First-principles data

| Compound | System | Functional | Remark | Result |
|---|---|---|---|---|
| amorphous mixed oxide of indium, gallium and zinc in the atomic proportions 10:1:1 | O atom (bonded to 3 In; 2.83 Å from the defect) at interstitial H (charge -1; as a hydroxyl; nearest metals In at 2.6 Å, In at 2.6 Å, In at 2.6 Å, In at 2.7 Å and In at 3.4 Å) | HSE06 on r2SCAN geometries | such values missed their lab check; a learned potential made the glass; it may ionize in a larger cell; metals trap two of the electrons, and in HSE06 such forms are almost never as stable as charge +1 | ¹⁷O C_Q 6.10 MHz |
| amorphous mixed oxide of indium, gallium and zinc in the atomic proportions 1:1:4 | O atom (bonded to 1 In and 3 Zn; 2.82 Å from the defect) at an O vacancy holding one H (charge -1; as H on metal; the missing O was bonded to 1 In and 3 Zn; nearest metals Ga at 1.5 Å, In at 1.8 Å, Zn at 2.5 Å, Zn at 2.6 Å and Zn at 3.3 Å) | DFT (r2SCAN) | not checked against measurements; a learned potential made the glass; metals trap two of the electrons, and in HSE06 such forms are almost never as stable as charge +1; without the cell's charged background, about 0.2 eV higher per unit of positive charge; with the core hole its sign may differ | initial-state ΔBE(O 1s) vs. the O mean in the defect-free film 0.18 eV; defect-induced initial-state shift in the O 1s binding energy of the same atom -0.05 eV |